Computed values

With r2SCAN, we obtain for an In atom (bonded to 5 O; 2.63 Å from the defect) at interstitial H (charge -1; as a hydroxyl; nearest metals In at 2.6 Å, In at 2.7 Å, Zn at 2.8 Å, Ga at 2.8 Å and Zn at 3.2 Å) in a-InGaZnO (In:Ga:Zn = 2:1:1) (remark: such values missed their lab check, which had only other elements; a learned potential made the glass; it may ionize in a larger cell; metals trap two of the electrons, and in HSE06 such forms are almost never as stable as charge +1; the sign means little, as η is near 1) a QCC C_Q for In-115 of -171 MHz and a quadrupolar asymmetry parameter ηQ of 0.93.
Calculations on the reaction [C4H10O3P]H* + HfCl4 → [C4H10O3P]HfCl3* + HCl at a full inhibitor layer of butylphosphonic acid (bound by BuPO3H2 + OH* → PC4H10O3* + H2O; 3.4 per nm²) on OH-terminated amorphous TiO₂ (4.1 OH nm⁻²) (1.46 nm² cell, gas at 10 Pa) with transition-state theory on HSE06-D3(BJ)//r²SCAN+rVV10 (remark: not checked against measurements; an unconfirmed saddle; one patch of a glass that a learned potential made; with estimated vibrations) yield a log10 of the net rate per site in s⁻¹ at 150 °C, for this reaction in the absence of competing ones of 1.9, a log10 of the net rate per site in s⁻¹ at 250 °C, for this reaction in the absence of competing ones of 3.8 and a log10 of the net rate per site in s⁻¹ at 350 °C, for this reaction in the absence of competing ones of 4.1.
Calculations on the Mo/Si-terminated (100) surface of A15 Mo₃Si with one F adatom per cell (95 Å² surface cell) with LAK + Boltzmann transport (remark: the same calculation in r2SCAN missed its lab check on pure metals) yield a degree of diffuse electron scattering, 1 - p (0 when purely specular) of 0.319, a one surface's contribution to (ρ − ρ0)d in a thick film, averaged over all current directions of 6.43 μΩ cm nm, a surface-induced resistivity increment times thickness, Δρs·d, per surface (thick film, transport along the lower-resistivity of two orthogonal surface axes) of 6.31 μΩ cm nm, an additional resistivity × thickness (Δρ·t) due to one surface of a thick film, with current flowing along the higher-resistance of two perpendicular surface axes of 6.54 μΩ cm nm, a defect cross-section for diffuse scattering of 20.9 Å² and a rise in ρd above the clean-surface value, normalised to one defect per nm² of 4.21 μΩ cm nm.
With HSE06 + Boltzmann transport with a constant mean free path, we obtain for B19 Mg₀.₅Cd₀.₅ (r2SCAN structure, axes b < a < c) (remark: the same calculation in r2SCAN missed its lab check) a nH(295 K) from the magnitude of the mean Hall coefficient of 3.37 ×10²² cm⁻³ and a Hall mobility per nanometre of carrier mean free path (T = 295 K) of 1.42 cm²/(V s).